Calculated properties

cobalt (space group P6_3/mmc), O_{i} diffusion, FM, at the highest saddle point for 3D diffusion, O coordinated by 4 Co | RPBE | shortest O-Co distance 1.80 Å | distance of O from the nearest ideal Co site 1.42 Å | length of O's hop 1.53 Å